Calculations on the band of the scissor of NH2 bonded to Al (3 modes per cell) at the reacting site before the step N-H* + Hf(NEtMe)4 → N-Hf(NEtMe)3* + HNEtMe on saturated AlN(10-10) with one Al–NH2 bond per topmost Al and one N–H bond per topmost N (0.9 nm² cell) with r2SCAN+rVV10 yield a position of the band's lowest-lying mode in the harmonic approximation of 1559 cm-1 and an ω_harm (highest mode of the band) of 1584 cm-1.
Calculations on the gas-phase oxidative addition Ru(PhEt) + H2 → RuH2(PhEt) (PhEt: ethylbenzene) with PBE0-D3(BJ) on a saddle from the learned potential OrbMol-v2 (remark: not checked against measurements; DFT didn't confirm this saddle) yield a transition-state electronic energy relative to the separated reactants (triplet path, step 1 of 2) of -9.6 kJ/mol.
With LAK + Boltzmann transport with a constant mean free path, we obtain for AlTi4N3 MAX phase (r2SCAN structure) (remark: the same calculation in r2SCAN missed its lab check) an effective carrier density derived from the magnitude of the averaged Hall coefficient at 295 K of 1.73 ×10²² cm⁻³ and a Hall mobility per nm of mean free path at 295 K of 0.717 cm²/Vs.
Calculations on an H on metal at an O vacancy holding two H (charge 0) in amorphous indium zinc oxide with an atomic In:Zn ratio of 1:5 with HSE06 on r2SCAN geometries (remark: such values missed their lab check, which had only other elements; a learned potential made the glass) yield an average absolute value of C_Q(²H) across 4 sites of 0.066 MHz, a ²H C_Q magnitude (min. of 4 sites) of 0.054 MHz, a highest absolute value of C_Q(²H) across 4 sites of 0.088 MHz and a standard deviation (1σ) of the magnitude of the ²H quadrupolar coupling constant C_Q over 4 sites of 0.015 MHz.
Calculations on the reaction Ru(EtCp)(dmpd) → Ru(EtCp)* + dmpd* (Ru(EtCp)(dmpd) = (2,4-dimethylpentadienyl)(ethylcyclopentadienyl)ruthenium) at a full inhibitor layer of aniline (bound by aniline → C6H6N* + ½ H2; 4.5 per nm²), less one molecule per cell, on bare TiN(100) (1.78 nm² cell, gas at 10 Pa) with transition-state theory on optB88-vdW//r2SCAN+rVV10 (remark: not checked against measurements; a structure isn't fully relaxed; from a constrained structure, not a true saddle; the inhibitors move aside, over an unknown barrier; with estimated vibrations) yield a log10 of the probability of reaction per gas-surface collision at 250 °C of -37.5.
Calculations on a C atom (bonded to 3 H and Si; one of 3 alike) of intact adsorbed SiMe3(NMe2) on bare MgO(100) (coverage 0.71 per nm²) with PBEsol ΔSCF on r2SCAN+rVV10 geometries (remark: not checked against measurements) yield a XPS chemical shift of C 1s with respect to C bonded to 3 H and one Si in gaseous (dimethylamino)trimethylsilane of -0.48 eV.
Calculations on ZrO2 in the polar orthorhombic Pca2_1 phase ((001) film at 0% biaxial strain, uniform polarization reversal with oxygen crossing the cation planes, through Pbcm) with HSE06 on r2SCAN+rVV10 geometries yield a calculated energy band gap (at the transition state) of 5.54 eV.
With PBEsol + Boltzmann transport with a constant mean free path, we obtain for orthorhombic Y2CuGe6 (Amm2, #38) (r2SCAN structure, axes b < a < c) (remark: not checked against measurements) a three-axis average of the transverse orbital MR at a field-mean free path product of 100 T nm of 3.1 %, a three-axis average of the transverse orbital MR at a field-mean free path product of 1000 T nm of 82 %, a relative resistivity change from orbital motion in a longitudinal magnetic field, averaged over three axes at Bℓ = 100 T nm of 1.0 % and a relative resistivity change from orbital motion in a longitudinal magnetic field, averaged over three axes at Bℓ = 1000 T nm of 16 %.
With ωB97M-V//ωB97X-D3(BJ), we obtain for the vapor-phase ligand metathesis of WF6 with TiCl4 giving WClF5 and TiCl3F an Eckart transmission coefficient for the highest-energy transition state at 100 °C of 1, an Eckart transmission coefficient for the highest-energy transition state at 200 °C of 1, an Eckart transmission coefficient for the highest-energy transition state at 300 °C of 1 and an Eckart transmission coefficient for the highest-energy transition state at 400 °C of 1.
Calculations on a single Rh atom adsorbed on Mo(100) with transition-state theory on RPBE with PBEsol's prefactor (remark: the same calculation in r2SCAN+rVV10 missed its lab check on barriers) yield a per-path rate constant for hopping in the lowest-barrier direction at 25 °C of 0.36 s⁻¹, a per-path rate constant for hopping in the lowest-barrier direction at 100 °C of 130 s⁻¹, a per-path rate constant for hopping in the lowest-barrier direction at 250 °C of 120000 s⁻¹ and a per-path rate constant for hopping in the lowest-barrier direction at 400 °C of 4.9e+06 s⁻¹.
Calculations on a single Au adatom on Al(111) with r2SCAN+rVV10 yield a d(ad–Al), shortest, most stable site of 2.49 Å, an adsorption height at the most stable site, measured from the clean surface's topmost atom of 1.81 Å, an adatom spin moment magnitude (Hirshfeld) at the preferred adsorption site of 0.00 μB and an energy in the hcp hollow less that in the fcc hollow of 0.040 eV.
Calculations on the reaction [Ga(H2O)6]³⁺ + NO2⁻ ⇌ [Ga(NO2)(H2O)5]²⁺ + H2O in aqueous solution (ligand, in any protonation state: nitrite) with ωB97M-V/SMD//B3LYP-D4 with 12 explicit outer waters plus a DLPNO-CCSD(T) correction found without them (remark: the same calculation in ωB97M-V/SMD missed its lab check; the method's mean absolute error on like measurements is 2.3 log units) yield a log₁₀ K_bind (25 °C) of 4.4.
With r2SCAN+rVV10, we obtain for a top Ti atom (originally bonded to 5 O) carrying 1 acnac (the surface has 1 H on its O atoms; acnac = 4-iminopent-2-en-2-olate) on pristine rutile TiO2(110) (1.15 nm² cell) (remark: a state may be metastable; sensitive to the slab's thickness) a Bader partial charge on the titanium atom of 2.38 e, a Σq_Bader over the ligands of -0.48 e, an outward displacement of the Ti atom of 0.25 Å, a shortest bond distance from the Ti atom to the surface of 1.92 Å and a number of bonds anchoring the titanium atom to the surface that remain of 5.
Calculations on a neutral O atom interacting with a neutral Kr atom in vacuum (lowest electronic state found, relative to the separate atoms) with scalar-relativistic PBE0 (remark: not checked against measurements) yield an interaction energy ΔE_int at 0.45 Å of 824.9 eV, an interaction energy ΔE_int at 0.5 Å of 612.2 eV, an interaction energy ΔE_int at 0.6 Å of 357.2 eV, an interaction energy ΔE_int at 0.7 Å of 214.3 eV, an interaction energy ΔE_int at 0.8 Å of 126.6 eV and an interaction energy ΔE_int at 0.9 Å of 73.69 eV.
Calculations on the nitrogen dangling bond with two N–Si back bonds near the interface between SiO2 and Si3N4 (6.0 Å into the amorphous Si3N4 from interface 2) with r2SCAN (remark: one site in one model; one charge is only metastable; the glass itself may hold the carrier; the same calculation in HSE06 missed its lab check) yield a +1/0 CTL referenced to the VBM of amorphous Si3N4 of -0.66 eV.
Calculations on dual cation-doped m-HfO2 (P21/c) with La on 6.25% and Ce on 3.12% of cation sites and charge-compensating vacancies on 1.56% of O sites (stress-free, one quasi-random Hf29La2CeO63 cell) with LDA (remark: not checked against measurements) yield an energy difference from the polar Pca2_1 phase, E − E(Pca2_1) of -17.2 meV per formula unit.
Calculations on an MFM capacitor at V = 0 (film: Pca21 Hf0.5Zr0.5O2 (001), both electrodes: W (110)) (8 cation planes thick, ordered alloy, bcc W strained to fit the film, abrupt single-domain model, polarization counted from cubic fluorite, with W in place of all the outermost cations and 1 O added for each outermost cation at its top interface, polarized away from the top interface) with TASK on r2SCAN+rVV10 geometries (remark: the same calculation in HSE06 missed its lab check; the film became distorted at an interface) yield a φBn at the interface where P points from the electrode into the film of 2.76 eV, a Φn (P pointing toward the interface) of 2.40 eV, a hole Schottky barrier height with polarization pointing away from the interface of 2.62 eV and a hole barrier height for polarization directed toward the interface of 2.98 eV.
Calculations on a free-standing (11-20) film of 10 cation layers cut from wurtzite (P63mc) GaN (with 1 HF taken up on each face per 29 Å² cell) with r2SCAN+rVV10 (remark: not checked against measurements) yield a layer-averaged bond length for cation layer 1 (layer 1 outermost, both faces averaged) of 1.880 Å, a layer-averaged bond length for cation layer 2 (layer 1 outermost, both faces averaged) of 1.943 Å, a layer-averaged bond length for cation layer 3 (layer 1 outermost, both faces averaged) of 1.951 Å, a layer-averaged bond length for cation layer 4 (layer 1 outermost, both faces averaged) of 1.948 Å and a layer-averaged bond length for cation layer 5 (layer 1 outermost, both faces averaged) of 1.948 Å.
With r2SCAN+rVV10//rev-vdW-DF2, we obtain for cubic Al3Sc(211) surface (Pm-3m, #221) (outer planes as cut: AlSc/Al2/AlSc/Al2 at depths of 0.0/0.8/1.7/2.5 Å) (remark: not checked against measurements) an E_vac − EF of 3.97 eV.
With PBEsol, we obtain for the nonpolar orthorhombic Pbcn polymorph of HfO2 in which Y occupies 3.12% and Sc occupies 3.12% of the metal sites while vacancies on 1.56% of the O sites maintain electroneutrality (stress-free, one quasi-random Hf30YScO63 cell) (remark: not checked against measurements) a min(apc, bpc, cpc) of 4.946 Å, a pseudocubic lattice parameter bpc, with apc ≤ bpc ≤ cpc of 5.196 Å and a largest of the three pseudocubic cell lengths of 5.661 Å.
With r2SCAN, we obtain for a Zn atom (bonded to 5 O; 2.74 Å from the defect) at interstitial H (charge -1; as H on metal; nearest metals In at 1.8 Å, Zn at 2.3 Å, Zn at 2.6 Å, Zn at 2.7 Å and In at 3.2 Å) in amorphous indium zinc oxide with an atomic In:Zn ratio of 1:1 (remark: not checked against measurements; a learned potential made the glass; usually not the lowest form at this charge; without the cell's charged background, about 0.2 eV higher per unit of positive charge; with the core hole its sign may differ) an initial-state Zn 1s binding energy relative to the average for zinc in the defect-free film of 0.07 eV and an initial-state ΔBE(Zn 1s) vs. the same atom without the defect of -0.01 eV.
With rev-vdW-DF2//r2SCAN+rVV10, we obtain for the removal of one surface atom as SiF2(g) on Si(100)-(2×1), with one Cl on each dimer atom, after replacing 6.8 Cl per nm² by F (1.18 nm² cell) (remark: not checked against measurements; an upper bound) a removal energy at the easiest site found, with any ligands taken from the surface of 4.12 eV.
Calculations on the reaction O(surface) + 2 HCl(g) → 2 Cl(surface) + H2O(g) on initially bare rutile-phase SnO2(110) with O replaced by Cl (2 Cl per O) at an areal density of 4.7 O nm⁻² (1.29 nm² cell) with RPBE//r2SCAN+rVV10 (remark: not checked against measurements; sensitive to the slab's thickness) yield a mean reaction energy between zero coverage and this coverage of -0.72 eV and an incremental reaction energy, averaged from 3.1 per nm² up to this coverage of 0.07 eV.
Calculations on V_O near an interface of HfO2/SiO2/Si(001) (2.2 Å into the amorphous SiO2 from interface 1, the upper (001) face of Si against SiO2, at a site bonded to 2 Si) with HSE06 (remark: one site in one model) yield a total spin magnetic moment (q = +1) of 1 μB, a R_min(Si-Si) across the vacancy (charge +1) of 2.93 Å and a largest atomic Hirshfeld spin population, on Si, charge state +1 of 0.61 μB.
Calculations on a neutral Na atom interacting with a neutral Br atom in vacuum (lowest electronic state found, positive if the Br end is positive) with scalar-relativistic r2SCAN yield an electric dipole moment μ(r = 0.2 Å) of -0.22 D, an electric dipole moment μ(r = 0.25 Å) of -0.53 D, an electric dipole moment μ(r = 0.3 Å) of 0.07 D, an electric dipole moment μ(r = 0.35 Å) of 1.74 D, an electric dipole moment μ(r = 0.4 Å) of 2.13 D and an electric dipole moment μ(r = 0.45 Å) of 2.60 D.
With r2SCAN+rVV10, we obtain for the reaction Sr(py)* + 2 F* → Sr vacancy + SrF2(py)(g) (py = pyridine) at a top Sr atom (originally bonded to 7 F) on SrF2 (111) (1.29 nm² cell) (remark: not checked against measurements) a desorption energy of the volatile etch product of 6.45 eV.
With HSE06, we obtain for the (Vac_{C} + Ga_{C}) complex in diamond (C) (in the lowest form on its migration path) (remark: depends on the cell's size; the same calculation in r2SCAN missed its lab check) a relaxation volume in charge state -2 with the Fermi level at the valence band maximum of 5.9 Å^3 and a charge-state -2 relaxation volume, Fermi level pinned to the conduction band edge of 4.2 Å^3.
With ωB97M-V/C-PCM//B3LYP-D4, we obtain for Si(CH3)2(OH)–CH3 + HF2⁻(aq) (Si–C cleavage, low-k SiCOH cluster model) (3 further explicit waters, etchant at 1 mol/L, an alternative to the lowest path found, dissociative path) (remark: this method missed its lab check; rough, as a constrained structure stands in for a saddle) an activation free energy at 25 °C (largest rise from the reactants or any earlier minimum) of 190.8 kJ/mol.
Calculations on the reactant complex (RC) of the protolysis MoCl4(g) + HCOOH(g) → Mo(HCOO)Cl3(g) + HCl(g) (triplet) with ωB97X-D3(BJ) yield a ΔS(298 K, 1 bar) relative to separated reactants of -155.9 J/(mol K), a sum of Hirshfeld charges on the atoms of the first reactant of -0.14 e and an integrated spin density on the atoms of reactant 1 of 1.96.
With r2SCAN+rVV10, we obtain for monoclinic Hf0.5Zr0.5O2, space group P21/c, doped with gallium (12.5% of cation sites) and containing 3.12% compensating oxygen vacancies (clamped to the polar phase's (001) plane at 0% biaxial strain, in its own lowest orientation, one quasi-random Hf14Zr14Ga4O62 cell) an average QTAIM atomic charge of Ga of 2.01 e, an average QTAIM atomic charge of Hf of 2.72 e, an average QTAIM atomic charge of Zr of 2.67 e and an average QTAIM atomic charge of O of -1.35 e.
Calculations on perovskite-phase SrTiO3 with La occupying 1 of the Sr sites and Al occupying 1 of the Ti sites in 4 formula units (lowest arrangement found, (001) film clamped to the lattice of LaNiO3, space group P2, pseudocubic axes a ≤ b) with r2SCAN+rVV10 (remark: this method missed its lab check; for one orientation of the dopants; r2SCAN+rVV10 missed a lab check of how strain shifts anatase's soft mode; omits the quantum motion that keeps real SrTiO3 non-polar) yield a soft-mode frequency along the a axis of 103 cm-1, a wavenumber of the soft transverse optical phonon polarised along b of 114 cm-1, a soft TO mode frequency for E ∥ c of 148 cm-1, a soft-mode fraction of the ionic dielectric constant along a of 0.13, a relative contribution of the soft mode to the lattice dielectric constant along b of 0.15 and a ratio of the soft-mode dielectric strength to the ionic permittivity along c of 0.62.
With ωB97X-D3(BJ), we obtain for gaseous CClI⁻ (doublet, anion of: chloroiodomethylene) a zero-point energy of 0.072 eV.